First-principles data

(111)-oriented CoSi2 with a bare surface ending in the atomic planes Si, Co, Si, surface Co atom (bonded to 7 Si, and to I of the adsorbate; 0.5 Å below the adsorbate-free surface's top heavy atom; one of 2 alike) beside intact adsorbed HfI4, at a coverage of 0.91/nm²
functional: r2SCAN+rVV10
remark: at best metastable, as a reacted form is lower
shortest bond length Co-Si: 2.25 Å
longest bond length Co-Si: 2.40 Å
bond length Co-I (to the adsorbate): 2.69 Å